Calculated properties

According to PBE, a neutral vacancy on the Si sublattice (V_Si) (next to 2 C) in Si₃CGe₂ (Cm) (supercell size: 30 atoms) has a density of states within about 0.4 eV of the Fermi energy of 0.251 states/eV per atom.
According to r²SCAN, a S-on-C substitution (S_C) in Hf₂CO (R3̄m) (x_S = 14.3%) has a density of states within about 0.4 eV of the Fermi energy of 0.310 states/eV per atom.
At the PBE+D3(BJ) level, a neutral vacancy on the Se sublattice (V_Se) (next to 3 W) in TaWS₂Se₂ (P3m1) (supercell size: 24 atoms) shows a density of states within about 0.4 eV of the Fermi energy of 0.413 states/eV per atom.
According to r2SCAN+rVV10, a neutral vacancy on the P sublattice (V_P) (4-fold site) in InBP₂ (R3m) (supercell size: 28 atoms) has a density of states within about 0.4 eV of the Fermi energy of 0.122 states/eV per atom.
At the PBEsol level, an Al-on-Si substitution (Al_Si) (site 3 of 3) in TaSiC₂ (P3m1) (x_Al = 11.1%) shows a density of states within about 0.4 eV of the Fermi energy of 0.290 states/eV per atom.
At the AM05 level, W2GeSi3 (Cmmm) shows a density of states within about 0.4 eV of the Fermi energy of 0.153 states/eV per atom.
According to PBEsol, a Sc-on-Y substitution (Sc_Y) in AlB2-type YB₂ (substitution level 1/8) has a density of states within about 0.4 eV of the Fermi energy of 0.337 states/eV per atom.
According to LAK, Sn₂SiC (Pmn2₁) has a density of states within about 0.4 eV of the Fermi energy of 0.318 states/eV per atom.